First-principles data

amorphous SiO2 with 4.1 OH per nm², acetone adsorbed, 1.45 nm² cell, gas at 10 Pa
functional: transition-state theory on r2SCAN+rVV10
remark: not checked against measurements; one patch of a glass that a learned potential made; the slab has a lower form
log10 of the equilibrium fractional coverage by the intact molecule, ignoring reactions (250 °C): -2.8

AlNi (Pm-3m), O interstitial defect, energetically most favorable site, gaseous O2 as the O reservoir
functional: r2SCAN+rVV10 on rescaled r2SCAN geometries
remark: not checked against measurements
solution energy (without zero-point energy): -0.63 eV
solution energy (with zero-point energy from r2SCAN): -0.59 eV

a parallel bilayer of BN in Ab Ab stacking, at -1% biaxial strain, sites lettered from the bottom, anions in capitals
functional: r2SCAN+rVV10
remark: not checked against measurements
energy relative to Ab Bc stacking: 27.37 meV per unit cell
interlayer spacing between the facing atomic planes: 3.566 Å

pristine (110) facet of Mo, ordered monolayer of the carboxylic acid C12H24O3 (R-COOH → RCOO* + ½ H2, R = 11-hydroxyundecyl), 2-molecule cell, 4.09 molecules/nm²
functional: r2SCAN+rVV10 on rev-vdW-DF2 geometries
remark: not checked against measurements; a carboxylate has bent over, and binds through its carbon too
reaction energy per molecule (from the uncoated surface and the gas, negative if favourable): -3.41 eV

bare TiN(100) surface, reaction BuCN → C5H8N* + H* (by C-H scission, on the surface's metal atoms; BuCN = pentanenitrile), lateral cell area: 1.16 nm²
functional: r2SCAN+rVV10
C-H distance at the transition state (a bond that the reaction breaks): 1.64 Å
lower bound on the transition state's imaginary frequency: 942 cm-1
zero-point correction to the transition-state energy (relative to the separated reactants): -0.17 eV

amorphous Al2O3 with 7.2 OH per 100 Å² of surface, isopropoxodimethylaluminium adsorbed on a full inhibitor layer of bis(dimethylamino)dimethylsilane (bound by SiMe2(NMe2)2 + H* → SiC4H12N* + C2H7N; 1.8 per nm²), less one molecule per cell,, lateral cell area: 1.11 nm²
functional: optB88-vdW//r2SCAN+rVV10
remark: not checked against measurements; one patch of a glass that a learned potential made; the slab has a lower form
molecular adsorption energy (negative if bound): -2.53 eV

isolated neutral Mo–Os atom pair, lowest electronic state found, head-on collision, vs. center-of-mass energy
functional: scalar-relativistic Hartree-Fock
remark: not checked against measurements; lacks spin-orbit coupling, which matters here
distance of closest approach (at 3 eV): 1.975 Å
distance of closest approach (at 10 eV): 1.651 Å
distance of closest approach (at 30 eV): 1.413 Å
distance of closest approach (at 100 eV): 1.169 Å

InGaZnO4 with an amorphous structure, In atom (bonded to 6 O; 3.58 Å from the defect) at an O vacancy holding one H (charge +1; as H on metal; the missing O was bonded to 1 In, 2 Ga and 1 Zn; nearest metals Zn at 2.0 Å, Ga at 2.2 Å, In at 2.3 Å, Zn at 3.3 Å and Ga at 3.4 Å)
functional: LAK on r2SCAN geometries
remark: such values missed their lab check, which had only other elements; a learned potential made the glass; includes a lasting rearrangement of the glass
quadrupole coupling C_Q of ¹¹⁵In: -221 MHz

Al2Cu (I4/mcm), Br interstitial defect, lowest-energy site, Br coordinated by 4 Al and 4 Cu, host Al pushed off lattice sites, Br from HBr with H2 released
functional: r2SCAN+rVV10 on rescaled r2SCAN geometries
remark: not checked against measurements; the small cell strains the interstitial, raising its energy
solution energy (without zero-point energy): 2.96 eV
solution energy (with zero-point energy from r2SCAN): 2.96 eV

amorphous Si3N4 with 4.3×10¹⁴ cm⁻² NH2 and 4.3×10¹⁴ cm⁻² NH, inhibitor layer of HCOOH (bound by HCOOH + NH2* → CHO2* + NH3), lateral cell area: 1.16 nm²
functional: rev-vdW-DF2//r2SCAN+rVV10
remark: r2SCAN+rVV10 missed its lab check on layers' densities and losses; one patch of a glass that a learned potential made; the slab has a lower form
saturation coverage (until sites run out or further molecules gain over 0.6 eV less than the first): 4.3 molecules per nm²

an adlayer of CH3 on Al-terminated Al3Ti(110), 1.4 nm² cell
functional: r2SCAN+rVV10//rev-vdW-DF2
remark: not checked against measurements; at best metastable in rev-vdW-DF2
mean adsorption energy per adsorbate (negative if bound) (7.1 per nm²): -1.76 eV
mean adsorption energy per adsorbate (negative if bound) (8.6 per nm²): -1.70 eV
mean adsorption energy per adsorbate (negative if bound) (10.0 per nm²): -1.60 eV

pristine (111) facet of Ir, ordered monolayer of the thiol C18H38S (R-SH → RS* + ½ H2, R = octadecyl), 1-molecule cell, 5.24 molecules/nm²
functional: rev-vdW-DF2
remark: this kind of calculation missed its lab check
monolayer thickness (from the uncoated surface's top atom to the molecules', not counting H): 24.5 Å

clean w-ZnO(10-10), reaction ZnCl2(N2H4)* + N2H4(g) → ZnCl2(N2H4)2* at a top Zn atom (originally bonded to 3 O), lateral cell area of 1.34 nm²
functional: HSE06-D3(BJ)//r2SCAN+rVV10
remark: not checked against measurements; a state may be metastable; the last uptake includes an O atom's return to its site
reaction energy of the ligand's uptake: -0.71 eV

amorphous HfO2 with 6.7 OH per 100 Å² of surface, reaction O-[C3H9Si]* + MoO2Cl2 → O-MoOCl2(O[C3H9Si])* at a full inhibitor layer of (dimethylamino)trimethylsilane (bound by SiMe3(NMe2) + H* → SiC3H9* + C2H7N; 2.5 per nm²), 1.19 nm² periodic slab, gas held at 10 Pa
functional: transition-state theory on r2SCAN+rVV10
remark: not checked against measurements; an unconfirmed saddle; one patch of a glass that a learned potential made; the product can fall back, so it assumes a further step that takes 1 s; with estimated vibrations
log10 of the net rate per site in s⁻¹, ignoring competing reactions (250 °C): -4.4
log10 of the net rate per site in s⁻¹, ignoring competing reactions (400 °C): -6.3
log10 of the net rate per site in s⁻¹, ignoring competing reactions (550 °C): -7.7

clean (111) surface of copper, reaction Hf(NMe2)4 → C8H23HfN4* + H* (by C-H scission; Hf(NMe2)4 = tetrakis(dimethylamido)hafnium) at a full inhibitor layer of 1,3-dimethylimidazol-2-ylidene (bound by IMe → C5H7N2* + ½ H2; 3.4 per nm²), less one molecule per cell,, 1.48 nm² periodic slab, gas held at 10 Pa
functional: transition-state theory on r2SCAN+rVV10
remark: not checked against measurements; a product has no bond to the surface, and might desorb; assumes that the H is carried off; from a constrained structure, not a true saddle; its electronic state is in doubt; the inhibitors move aside, over an unknown barrier; with estimated vibrations
log10 of the net rate per site in s⁻¹, ignoring competing reactions (150 °C): -11.3
log10 of the net rate per site in s⁻¹, ignoring competing reactions (250 °C): -10.2
log10 of the net rate per site in s⁻¹, ignoring competing reactions (350 °C): -9.4

otherwise H-covered Si(001)-2×1, band of the symmetric Si-B stretch of BH2 bonded to two Si (mixed with the motion of the slab's own bonds; one mode per cell) at the reacting site after the step B2H6(g) → BH3* + BH3(g) (at the two atoms of one dimer (bare Si and bare Si)), 2.4 nm² cell
functional: PBEsol
remark: not checked against measurements; the product may have lower forms; rough, from few k-points
infrared intensity (per cell, summed over both in-plane directions): 0.0 km/mol

gas-phase negative ion formation via e⁻ + WOS2 → WOS⁻ + S
functional: CCSD(T)//ωB97X-D3(BJ)
remark: not checked against measurements; some of this molecule's thresholds have a large triples correction
thermochemical threshold energy at 0 K: 2.43 eV

Ru(0001), with a quarter layer of O in hcp hollows (2×2), surface Ru atom (bonded to O and 9 Ru, and to O of the adsorbate; 1.1 Å below the adsorbate-free surface's top heavy atom; one of 2 alike) beside reacted N2O (split into N2 (on Ru) and O (on Ru)), coverage 0.99 per nm²
functional: PBEsol ΔSCF on r2SCAN+rVV10 geometries
remark: other products may be lower
core-level Ru 3d5/2 binding energy (from the Fermi level, calibrated to one measured line): 280.27 eV
core-level Ru 3d5/2 binding-energy shift (relative to the substrate's own line): 0.28 eV

the aqueous cleavage of the Si-N bond of SiF3-NHSiH3 (a cluster model of silicon nitride) by acetic acid, 3 further explicit waters, etchant at 1 mol/L, associative path
functional: ωB97M-V/SMD//B3LYP-D4
remark: this method missed its lab check; in ωB97M-V/SMD it lies below a neighboring minimum, so is no barrier from that side
Gibbs energy of the second transition state relative to the separated reactants (H transfer, 25 °C): 13.0 kJ/mol
Gibbs energy of the third transition state relative to the separated reactants (H transfer, 25 °C): 17.3 kJ/mol

wurtzite AlN (P63mc), Be on Al's site next to a vacancy of Al, net spin 1 μB at charge -1 and 0 μB at charge -2
functional: r2SCAN
remark: the spin is unsure; may be a broken-symmetry spin state; the pair isn't bound at some charges; this method missed its lab check
transition level above valence band (-1/-2): 1.80 eV
transition level below conduction band (-1/-2): 3.11 eV

V_N near the Al2O3/GaN(0001) interface, 6.2 Å into the GaN from interface 2 (N-face (000-1) GaN against Al2O3), site bonded to 4 Ga
functional: HSE06
remark: one site in one model
net spin moment (charge state +3): 0.00 μB
shortest distance across the vacancy, Ga-Ga (charge state +3): 3.87 Å

H⁻ formation from gaseous IrO2H by electron-induced ion-pair dissociation, leaving IrO2⁺
functional: PBE0-D3(BJ)//ωB97X-D3(BJ)
remark: not checked against measurements
thermochemical threshold energy at 0 K: 13.41 eV

aqueous equilibrium [YF4(H2O)3]⁻ + F⁻ ⇌ [YF5(H2O)]²⁻ + 2 H2O
functional: ωB97M-V/C-PCM//B3LYP-D4 with no outer waters
remark: the same calculation in ωB97M-V/SMD missed its lab check
log10 of the binding constant at 25 °C: 13.2

PH3* → PH2* + H* on the Al-terminated RuAl(100) surface
functional: rev-vdW-DF2
remark: not checked against measurements
reaction energy (each species adsorbed separately): -0.50 eV

amorphous In-Ga-Zn oxide (In:Ga:Zn = 2:2:1), H atom (of a hydroxyl; nearest O at 0.992 and 1.74 Å; its O has Ga at 2.06 Å (which has 5 O), Zn at 2.09 Å (5 O), Zn at 2.10 Å (4 O)) at interstitial H (charge -1; as a hydroxyl; nearest metals Zn at 2.5 Å, Ga at 2.5 Å, In at 2.8 Å, Zn at 2.8 Å and In at 3.0 Å)
functional: HSE06 on r2SCAN geometries
remark: such values missed their lab check, which had only other elements; a learned potential made the glass; metals trap two of the electrons, and in HSE06 such forms are almost never as stable as charge +1
quadrupole coupling C_Q of ²H: 0.219 MHz
field-gradient asymmetry η: 0.05

zinc-blende GeSi (F-43m), Ni on Si's site, ordered model, neutral, 1e20 defects/cm³
functional: r2SCAN + T-matrix and Boltzmann transport
remark: this method missed its lab check; rough, as its electronic state depends on the k-points; the real, disordered material conducts heat much less well
lattice thermal conductivity at 300 K (with only the defect's mass change): 105 W/(m K)
lattice thermal conductivity at 300 K (with only the defect's force-constant change): 23.2 W/(m K)

wurtzite Al0.75Sc0.25N alloyed with B at 8.33% of the cation sites, ε = 0% (biaxial), (0001) film, Al32Sc12B4N48 SQS supercell, collective wurtzite-to-wurtzite inversion via the layered-hexagonal geometry
functional: r2SCAN
remark: not checked against measurements
energy of the reversed state relative to the start, with the dopants left in place: 12.4 meV per formula unit

loss of one Ga atom from Ga(OH) to give OH in the gas phase
functional: r2SCAN-D4//ωB97X-D3(BJ)
remark: not checked against measurements
bond dissociation energy at 0 K: 4.62 eV

gas-phase reaction RhF3 → RhF2 + F
functional: r2SCAN-D4//PBE0-D3(BJ)
remark: not checked against measurements; the program warned about an electronic state
reaction enthalpy at 298 K: 299.4 kJ/mol

cation–anion co-doped tetragonal HfO2 (P42/nmc) with Y on 6.25% of cation sites and F on 3.12% of anion sites, stress-free, Hf30Y2O62F2 SQS supercell, one configuration
functional: PBEsol
remark: not checked against measurements; the tetragonal cell is distorted, and is tetragonal only on average
shortest edge of the pseudocubic cell: 5.085 Å
middle edge of the pseudocubic cell: 5.086 Å
longest edge of the pseudocubic cell: 5.179 Å

gas-phase reaction SiHMe(OEt)2 → SiMe(OEt) + EtOH
functional: transition-state theory on r2SCAN-D4//PBE0-D3(BJ)
remark: not checked against measurements
log10 of the high-pressure rate constant in s⁻¹ (200 °C): -21.1
log10 of the high-pressure rate constant in s⁻¹ (300 °C): -15.1
log10 of the high-pressure rate constant in s⁻¹ (400 °C): -10.8

6.25 cat.% Al-doped ZrO2 in the m-phase (P21/c) with 1.56% of its O sites vacant for charge balance and the dopants progressively filling adjoining cation layers perpendicular to the b direction of the ferroelectric cell, no applied stress or strain, modeled with a Zr30Al2O63 cell
functional: r2SCAN+rVV10
mean Bader charge of Al: 2.59 e
mean Bader charge of Zr: 2.68 e
mean Bader charge of O: -1.36 e